First-principles data

We ran PBEsol on Zn3CaTe4 (Pm) (remark: without LO-TO splitting) and found that its ω_max(Γ) is 225 cm-1.
We ran r²SCAN on AgCa2Si (Fm-3m) and found that its density of electronic states g(E) within roughly 0.2 eV on either side of the Fermi level is 0.397 states/eV per atom, its avg. Fermi velocity vF is 5.476 10⁵ m/s, its directionally averaged bare plasma frequency is 4.123 eV and its ⟨ρλ⟩ (orientational average) is 16.93 10⁻¹⁶ Ω m².